Computed values

InGaP2 [P3m1], neutral P vacancy (next to 3 Ga and 1 In), 36-atom cell, from the pure elements by GGA-PBEsol (remark: doubtful) => E_f 2.75 eV
AlB2-type titanium diboride, Pb at the Ti position, 1 in 8 by HSE => D(E) averaged from about 0.4 eV below to about 0.4 eV above EF 0.164 states/eV per atom